When gaseous Co(allyl) (name: (allyl)cobalt) is calculated with B2GP-PLYP-D3(BJ)//ωB97X-D3(BJ) (remark: the singlet is spin-contaminated, so the true gap is probably about twice this), the singlet energy relative to the triplet (without ZPE) is 0.59 eV.

We ran PBE0-D3(BJ)//ωB97X-D3(BJ) on the gas-phase ion-pair formation e⁻ + Hf(MeCp)(NMe2)2 → Hf(MeCp)(NMe2)⁺ (rearranged) + NMe2⁻ + e⁻ (remark: not checked against measurements) and found that its thermodynamic threshold (T = 0 K) is 8.75 eV.

When the gas-phase reaction HfF4 + H2S → HfF3(SH) + HF is calculated with ωB97M(2)//PBE0-D3(BJ) (remark: not checked against measurements), the molar enthalpy of reaction, Δ_rH_m, at 298 K is 88.4 kJ/mol.

We ran B3LYP-D4/C-PCM with no outer waters on the aqueous species Cu(C3H3N2)2⁻ (linear, singlet, ligand bound by 2 ring N; ligand, in any protonation state: pyrazole) and found that its highest ν_harm is 3251 cm-1.

When an O atom (bonded to 2 In and 2 Zn; 3.93 Å from the defect) at interstitial H (charge -1; as H on metal; nearest metals In at 1.8 Å, Zn at 1.9 Å, In at 2.5 Å, In at 2.8 Å and Zn at 2.8 Å) in amorphous In-Zn mixed oxide with a molar In-to-Zn ratio of 1:1 is calculated with r²SCAN (remark: such values missed their lab check; a learned potential made the glass; usually not the lowest form at this charge), the oxygen-17 quadrupolar coupling C_Q is -1.56 MHz and the η (EFG) is 0.69.

When Ag substituting for C in 4H-silicon carbide in No. 186 (4H, hex. C site, net charge +3, 1E+20 defects/cc, excl. free-carrier scattering) is calculated with HSE06 (partly with r2SCAN force constants) + T-matrix and Boltzmann transport (remark: the same calculation in r2SCAN missed its lab check on dopants that give free carriers; from a small supercell, whose images affect the defect strongly), the mode-averaged phonon scattering rate at 2 THz due solely to defect-induced mass disorder is 1.1 ns⁻¹, the mode-averaged phonon scattering rate at 3 THz due solely to defect-induced mass disorder is 7.9 ns⁻¹, the mode-averaged phonon scattering rate at 4 THz due solely to defect-induced mass disorder is 50 ns⁻¹, the mode-averaged phonon scattering rate at 6 THz due solely to defect-induced mass disorder is 350 ns⁻¹, the mode-averaged phonon scattering rate at 8 THz due solely to defect-induced mass disorder is 84 ns⁻¹ and the mode-averaged phonon scattering rate at 12 THz due solely to defect-induced mass disorder is 73 ns⁻¹.

When an O atom (bonded to 2 In, 1 Ga and 1 Zn; 3.27 Å from the defect) at an O vacancy (charge 0; the missing O was bonded to 1 Ga and 3 Zn; nearest metals Zn at 1.7 Å, Zn at 1.8 Å, Ga at 1.8 Å, Zn at 2.6 Å and In at 3.4 Å) in a-InGaZnO4 is calculated with r²SCAN (remark: such values missed their lab check; a learned potential made the glass), the oxygen-17 quadrupolar coupling C_Q is 2.20 MHz and the η (EFG) is 0.66.

When an O atom (bonded to 4 In; 3.77 Å from the defect) at interstitial H (charge -1; as a hydroxyl; nearest metals Ga at 2.4 Å, Ga at 2.7 Å, In at 2.7 Å, Ga at 2.8 Å and Ga at 3.1 Å) in In-Ga-Zn oxide (amorphous, 2:1:1 metal atomic ratio) is calculated with LAK on r2SCAN geometries (remark: such values missed their lab check; a learned potential made the glass; the structure isn't a minimum in HSE06; it may ionize in a larger cell; metals trap two of the electrons, and in HSE06 such forms are almost never as stable as charge +1), the oxygen-17 quadrupolar coupling C_Q is -2.12 MHz.